alpha-Al2O3 in R-3c, N on O's site next to interstitial Cu, charge -1, spin 1/2, about C1 symmetry, nucleus: Cu with 1 N at 1.93 Å, 3 O at 2.01 to 2.29 Å and 2 Al at 2.12 to 2.25 Å, part of the defect, 2.12 Å from the atom with the most spin; hybrid DFT (HSE06) (remark: transition-metal guests' couplings missed their lab check; this charge is never the stable one); isotropic hyperfine coupling constant a_iso for ⁶³Cu 2569 MHz; anisotropic part (A∥ − A_iso)/2 of the ⁶³Cu hyperfine interaction 72.5 MHz
wurtzite ZnO in P63mc, #186, Zn-site Cu neighboring Zn-site Mg, charge +1, spin 1, about C1 symmetry, nucleus: Cu with 4 O at 1.89 to 1.90 Å, part of the defect and with the most spin; PBEsol on HSE06 geometries (remark: transition-metal guests' couplings missed their lab check; much of the isotropic part may be the PAW potential's error; the orbital term is left out, and may be large); isotropic hyperfine coupling constant a_iso for ⁶³Cu -129 MHz
m-HfO2, Hf-site Si neighboring a Cu interstitial, charge 0, spin 1/2, about C1 symmetry, nucleus: Cu with 5 O at 2.02 to 2.23 Å, 1 Si at 2.16 Å and 2 Hf at 2.71 to 2.81 Å, part of the defect and with the most spin; DD-PBE0 on HSE06 geometries (remark: transition-metal guests' couplings missed their lab check; much of the isotropic part may be the PAW potential's error; the orbital term is left out, and may be large); isotropic hyperfine coupling constant a_iso for ⁶³Cu 433 MHz